Computed values

* t-Hf<sub>0.5</sub>Zr<sub>0.5</sub>O<sub>2</sub> (101) slab in vacuum (P42/nmc, 6 cation layers), indexed on a 3.6 × 3.6 × 5.2 Å cell, Hf and Zr in alternate planes, with 2 H2O taken up on each face, doped with 1 Sr for Hf and 1 O vacancy per 45 Å² cell, dopants in the outermost cation layer at the face with the higher vacuum level before doping: PBEsol on r2SCAN+rVV10 geometries (remark: not checked against measurements; sensitive to the arrangement of H) doping-induced change in the work function difference between faces (initially higher vacuum-level face minus initially lower) -1.58 eV
* a free-standing (101) film of 6 cation layers cut from tetragonal (P42/nmc) ZrO2, indexed on a 3.6 × 3.6 × 5.2 Å cell, with 2 H2O taken up on each face, doped with 1 Ge for Zr per 45 Å² cell, dopants in the second cation layer: r2SCAN on r2SCAN+rVV10 geometries (remark: not checked against measurements; sensitive to the arrangement of H) vacuum-level step change ΔΔE_vac (doped minus undoped, dopant side minus opposite side) 0.25 eV
* substrate-free HfO<sub>2</sub> film with a thickness of 6 cation layers, cut parallel to the (111) plane of the polar Pca21 crystal, polar axis c, with 1 × (OH⁻ added on the positive face and H⁺ added on the negative face), doped with 1 Si for Hf per 45 Å² cell, dopants in the middle layers: PBEsol on r2SCAN+rVV10 geometries (remark: not checked against measurements; sensitive to the arrangement of H; its sign can depend on which middle layer the dopants took) doping-induced change in the vacuum level difference (positive polar surface minus negative polar surface) 0.32 eV
* t-Hf<sub>0.5</sub>Zr<sub>0.5</sub>O<sub>2</sub> (101) slab in vacuum (P42/nmc, 6 cation layers), indexed on a 3.6 × 3.6 × 5.2 Å cell, Hf and Zr in alternate planes, with 2 H2O taken up on each face, doped with 2 La for Hf and 1 O vacancy per 45 Å² cell, dopants in the middle layers: r2SCAN+rVV10 (remark: not checked against measurements; the doped film is only metastable; sensitive to the arrangement of H; its sign can depend on which middle layer the dopants took) doping-induced change in the work function difference between faces (initially higher vacuum-level face minus initially lower) -0.04 eV